First-principles data

Within HSE06, hexagonal Mg2O5Sc2 (P6_3/mmc) (under uniaxial strain of -3% in the [1-100] direction) is found to have a calculated E_gap of 4.5 eV.
Within HSE06, triclinic AlAsO4 (P1) is found to have a calculated E_gap of 3.5 eV.
Within HSE06, rhombohedral MgPb2SnTe4 (R3m) (at the lattice parameters of Pb2CdSnTe4) is found to have a calculated E_gap of 0.7 eV.
Within WC, monoclinic As2O8PbTi (C2/m) (at the lattice parameters of BaTiAs2O8) is found to have a calculated E_gap of 2.4 eV.
orthorhombic LuO3Y (Pnma) (under biaxial strain of +1.5% in the (100) plane) was studied in HSE06, where its calculated E_gap equals 5.9 eV.
Within rVV10, monoclinic C4H9Cl2F3O3PSeSb (P2_1/c) (at the lattice parameters of C4H9Cl2F3O3PSSb) (remark: doubtful: two programs disagree under rVV10) is found to have a calculated E_gap of 2.5 eV.
C10H9BrN2O (P-1) was studied in CAM-B3LYP, where its calculated E_gap equals 6.9 eV.
Within mTASK, Sr2CoH5 (I4mm) (on the lattice of Sr2IrH5) is found to have a calculated E_gap of 1.2 eV.
Within TASK, BaMgAg2V2O8 (P-3) (+0.8% uniaxial strain along [0001]) is found to have a calculated E_gap of 3.6 eV.
orthorhombic Co5Pt6Si (Cmmm) was studied in EV93, where its calculated E_gap equals 0.0 eV.
WSn2S4Se2 (C2/m) was studied in vdW-DF3-opt2, where its calculated E_gap equals 0.0 eV.
Within DD-r2SCANH, BaZrO3 (I4/mcm) (+4.5% shear strain between [100] and [001]) is found to have a calculated E_gap of 5.4 eV. Experiment gives unstrained BaZrO3 (cubic perovskite, Pm-3m) a band gap of 5.3 eV.
monoclinic C3Ta2Zr2 (C2/m) (at 3 GPa) was studied in r2SCAN, where its calculated E_gap equals 0.0 eV.
Within GW (G0W0@PBE), orthorhombic AlAsInP (Pmm2) is found to have a calculated E_gap of 1.7 eV.
Within HSE06, hexagonal BaBiHg (P6_3/mmc) is found to have a calculated E_gap of 0.0 eV.
monoclinic Cd2PbSe4Zn (Pm) (Pm chemical order, 62% hetero-pairs) was studied in B1WC, where its calculated E_gap equals 1.3 eV.
VSiC2 (P3m1) (-1% uniaxial strain along [11-20]) was studied in HSE12s, where its calculated E_gap equals 0.0 eV.
alpha-B2Mo (P6/mmm) was studied in MS-PBEl, where its calculated E_gap equals 0.0 eV. As measured, it has a band gap of 0 eV (hexagonal, metallic, no gap).
Within LDA, monoclinic InSbSe2 (C2/m) is found to have a calculated E_gap of 0.0 eV.
orthorhombic Ga3PtY4 (Imm2) (at 1 GPa) was studied in HSE06, where its calculated E_gap equals 0.0 eV.
Within LDA (VWN), SnO (Pmn21) (-1.5% biaxial strain in the (100) plane) is found to have a calculated E_gap of 1.3 eV. As measured, unstrained SnO (P4/nmm) has a band gap of 0.7 eV (indirect, approximate).
monoclinic AsSbSeTe2 (C2) (at 2 GPa) was studied in HSE06, where its calculated E_gap equals 0.0 eV.
CrPd2Zn6 (C2/m) was studied in r2SCAN, where its calculated E_gap equals 0.0 eV.
Within HSE06+D3(BJ), trigonal AsGa3N5Sb3 (P3m1) (at 2 GPa) is found to have a calculated E_gap of 0.0 eV.
B19 IrW (under uniaxial strain of -1.2% in the [001] direction) was studied in r2SCAN, where its calculated E_gap equals 0.0 eV.
Within HSE06, tetragonal NiO4Y2 (I4/mmm) (at the lattice parameters of La2NiO4) is found to have a calculated E_gap of 2.9 eV.
cubic CuLaO3 (at 16 GPa) was studied in HSE12s, where its calculated E_gap equals 0.0 eV.
Y2ZnIn (Fm-3m) was studied in HSE12, where its calculated E_gap equals 0.0 eV.
RbKH2S2O6 (P1) (+3% uniaxial strain along [001]) was studied in r2SCAN, where its calculated E_gap equals 5.3 eV.
cubic NbO (Pm-3m) (under uniaxial strain of +1.5% in the [111] direction) was studied in MN12-SX, where its calculated E_gap equals 0.0 eV. In the lab, unstrained NbO (NaCl type, Pm-3m) shows a band gap of 0 eV (a metal, no gap).
monoclinic CrLiO2 (C2/m) (under biaxial strain of -1.5% in the (001) plane) was studied in PBEsol, where its calculated E_gap equals 1.1 eV.
In6GaBi (P4/mmm) (+3% biaxial strain in the (100) plane) was studied in HSE06, where its calculated E_gap equals 0.0 eV.